DFT results

a freestanding (101)-oriented Hf₀.₅Zr₀.₅O₂ thin film 16 cation layers thick, cut from the ferroelectric orthorhombic Pca2_1 phase (polar axis along c, alternating Hf and Zr planes, clean surfaces) was studied in r²SCAN+rVV10 (remark: not checked against measurements; only metastable; rough; far above the gap, so probably not the lowest triplet), where its triplet–singlet energy difference (positive when the singlet is lower) equals 4.3 eV.
a free-standing (-201) film of 6 cation layers cut from β (C2/m) Ga2O3 (indexed on a 12.2 × 3.0 × 5.8 Å cell, 2×1 cell, with 2 × (O added as a peroxide) on each face per 45 Å² cell) was studied in r²SCAN+rVV10 (remark: not checked against measurements; rough), where its triplet–singlet energy difference (positive when the singlet is lower) equals 2.4 eV.
free-standing wz-ZnO(0001) (bulk space group P6_3mc, thickness of 6 cation layers) (2×2 surface unit cell, area 36 Å², 3 Cl⁻ added to the positively charged face and an equal number of H⁺ to the negatively charged face) was studied in r²SCAN+rVV10 (remark: not checked against measurements; unsure, as the film's gap is nearly or fully closed in r2SCAN+rVV10; rough), where its triplet–singlet energy difference (positive when the singlet is lower) equals 0.8 eV.